compound, symmetry, theory, energy of formation [eV per atom]
orthorhombic LiV₂Cl₅, C222₁, r2SCAN+U, -1.7
Li6CuAsS2, P63/mmc, DFT (r2SCAN), -1.1
monoclinic SnTaF₇, P2₁, r2SCAN+rVV10, -3.2
hexagonal Ca₂Pt₉B₄, P-6m2, DFT (r2SCAN), -0.7